DFT results

| formula | case | theory | cell length a [Å] | avg. dopant–NN distance (6 neighbors) [Å] | atomic volume change ΔΩ/Ω<sub>0</sub> [%] |
|---|---|---|---|---|---|
| rock-salt baria | zirconium replacing barium (Zr<sub>Ba</sub>), 1/16 substitution | r2SCAN meta-GGA | 5.461 | 2.189 | -4.357 |